sodium ozonide in P21, external pressure of 10 GPa by DFT-HSE06 (remark: doubtful: the cells may differ in a second way, such as a distortion that only some of them made, so their differences needn't come from the stated change) → DOS near E_F (about ±0.2 eV) 0.306 states/eV per atom
CoPt2NiSi2 in R3m by r²SCAN+rVV10 → DOS near E_F (about ±0.2 eV) 0.319 states/eV per atom
Mo2TiTa in C2/m, fixed TaWMo2 cell by BEEF-vdW → DOS near E_F (about ±0.2 eV) 1.233 states/eV per atom, average Fermi velocity 4.210 10⁵ m/s
MoWV6 in P4/mmm by DFT-HSE06 → DOS near E_F (about ±0.2 eV) 1.126 states/eV per atom
InY2La in P4/mmm by DFT-r2SCAN → DOS near E_F (about ±0.2 eV) 0.979 states/eV per atom, average Fermi velocity 3.164 10⁵ m/s, G_Hill 25.40 GPa, VRH Young's modulus 62.43 GPa, C11 67.98 GPa, C12 18.86 GPa
Al2RhTi in I4/mmm, external pressure of 4.5 GPa by r²SCAN-L → DOS near E_F (about ±0.2 eV) 0.757 states/eV per atom, average Fermi velocity 2.396 10⁵ m/s, spin polarization ratio near the Fermi energy 80.84 %, largest single-site spin moment (m_max) 0.927 Bohr magnetons
ScY3Mg2 in P4/mmm, uniaxially strained by -3% along [100] by DFT-PBEsol → DOS near E_F (about ±0.2 eV) 1.415 states/eV per atom, strain energy E_s 2.154 meV atom⁻¹, uniaxial stress (tension positive) -0.979 GPa
rhodium aluminide in P42/mmc by TPSS → DOS near E_F (about ±0.2 eV) 0.641 states/eV per atom
AlSn2Mn3 in Cmmm by DFT-r2SCAN (remark: not the ground state) → DOS near E_F (about ±0.2 eV) 0.681 states/eV per atom, largest single-site spin moment (m_max) 3.818 Bohr magnetons
Ti5WSb2 in P-4m2 by mBEEF (remark: doubtful: the average over energy may be far from the value at the Fermi level itself, and can even change the other way) → DOS near E_F (about ±0.2 eV) 1.387 states/eV per atom
Sn2YLa in P4/mmm by DFT (LDA) → DOS near E_F (about ±0.2 eV) 0.946 states/eV per atom
In2NAs in Pmc21 by DFT-HSE06 → DOS near E_F (about ±0.2 eV) 0.029 states/eV per atom
PbAl2Fe3 in P-3m1 by WC → DOS near E_F (about ±0.2 eV) 1.051 states/eV per atom, spin polarization ratio near the Fermi energy -57.35 %, largest single-site spin moment (m_max) 0.583 Bohr magnetons
Au3Ca2Si in R-3m, fixed Ca2Pd3Si cell by DFT (LDA) → DOS near E_F (about ±0.2 eV) 0.354 states/eV per atom
AuHfSc2 in P4/mmm by r²SCAN+SOC → DOS near E_F (about ±0.2 eV) 1.005 states/eV per atom
RhTi2 in I4/mmm, uniaxial ε_[001] = -3%, ε_⊥ = 0 by mBEEF → DOS near E_F (about ±0.2 eV) 0.414 states/eV per atom, average Fermi velocity 4.355 10⁵ m/s, strain energy E_s 14.97 meV atom⁻¹, uniaxial stress (tension positive) -8.691 GPa
ScCaSe2 in R-3m, fixed CaYSe2 cell by r²SCAN+SOC → DOS near E_F (about ±0.2 eV) 0.570 states/eV per atom, average Fermi velocity 3.999 10⁵ m/s
VTa3C2Si2 in Pm by r²SCAN+D3(BJ) (remark: doubtful: the average over energy may be far from the value at the Fermi level itself, and can even change the other way) → DOS near E_F (about ±0.2 eV) 0.466 states/eV per atom
PtIr2Si4 in R-3m, at 3 GPa by r²SCAN+rVV10+SOC → DOS near E_F (about ±0.2 eV) 0.295 states/eV per atom
CuZnZr in P-6m2 by DFT (LDA) → DOS near E_F (about ±0.2 eV) 0.548 states/eV per atom, average Fermi velocity 4.363 10⁵ m/s
W2SiGe3 in Amm2 by DFT (LDA) → DOS near E_F (about ±0.2 eV) 0.231 states/eV per atom
CuNiTe in F-43m, (001) in-plane biaxial strain of -1% by DFT-PBEsol → DOS near E_F (about ±0.2 eV) 0.500 states/eV per atom, average Fermi velocity 6.081 10⁵ m/s, strain energy E_s 1.122 meV atom⁻¹, mean biaxial stress (tension positive) -0.963 GPa
AlIrMo in Imma by BEEF-vdW → DOS near E_F (about ±0.2 eV) 0.738 states/eV per atom
AlTi4C2Se in P-6m2, fixed Ti4GaC2Se cell by AM05 → DOS near E_F (about ±0.2 eV) 0.255 states/eV per atom